DFT results

F5Ni2 (P-1, triclinic) / r²SCAN+U / volume 10.8 Å³/atom
Ba3SrCuO5 (Pmmn) / DFT (r2SCAN) / largest atomic moment 0.43 μB / magnetisation 0.00 T / lead of parallel spins over the best other order -58 meV per magnetic atom
Al3O6V (R32, rhombohedral) / DFT (PBE) / energy of formation -2.75 eV/atom
MnRuSi (Pnma) / DFT (r2SCAN) / largest atomic moment 3.78 μB / magnetisation 0.00 T / size of the spin polarisation at Fermi level 0.0 % / lead of parallel spins over the best other order -99 meV per magnetic atom
AlSi2Y2 (Immm, orthorhombic) / DFT (r2SCAN) / spin polarisation of the current, negative for the minority spin 0.0 %
ordered Cs0.5K1.5O (P-3m1, trigonal) / hybrid DFT (HSE06) / calculated band gap 1.73 eV
HgSe2TeTl4 (Ibam, orthorhombic) / r²SCAN+rVV10 / shear modulus 10 GPa / Young's modulus 26 GPa
B2IrPt2 (R3m, rhombohedral) / DFT (r2SCAN) / bulk modulus 254 GPa
B6Mg2V (R-3m, rhombohedral) / DFT (PBE) / volume 9.0 Å³/atom
Cs2TeO4 (cesium tellurate) (Pnma, orthorhombic) / r²SCAN+rVV10 / energy of formation -1.58 eV/atom
Pt2AgSi (Cmcm) / DFT (r2SCAN) / net moment 0.00 μB/atom
CaGe2Zn2 (I4/mmm, tetragonal) / DFT (r2SCAN) / energy of formation -0.37 eV/atom
triclinic europium borate / DFT (r2SCAN) / net moment 1.20 μB/atom
Bi2MgTe4 (R-3m) / rev-vdW-DF2 / energy of formation -0.40 eV/atom
B3C2N3 (R3m) / DFT (PBE) / volume 5.9 Å³/atom
MnScF6 (C2/m) / DFT (r2SCAN) / calculated least direct gap 0.56 eV
ThNF (thorium nitride fluoride) (R-3m, rhombohedral) / r²SCAN+rVV10 / net moment 0.00 μB/atom
CGeMn3 (I4/mcm, tetragonal) / DFT (r2SCAN) / net moment 0.21 μB/atom
Bi2BrCu2O5 (P4/mmm, tetragonal) / r²SCAN+rVV10 / energy of formation -0.95 eV/atom
Cr4F12K3 (R-3, rhombohedral) / HSE06+D3 / largest atomic moment 3.14 μB / magnetisation 0.00 T / lead of parallel spins over the best other order -1 meV per magnetic atom
CdCl2O2Pb2 (C2/m, monoclinic) / hybrid DFT (HSE06) / calculated least direct gap 3.50 eV
F7HgY2 (C2/m, monoclinic) / DFT (PBE) / density 5.74 g/cm³ / energy above competing phases 50 meV/atom / cohesive energy 5.15 eV/atom
F6K3Tb (P21/c, monoclinic) / DFT (PBE) / volume 19.7 Å³/atom
CuMoO4 (copper molybdate) (I41/a, tetragonal) / DFT (r2SCAN) / calculated band gap 0.89 eV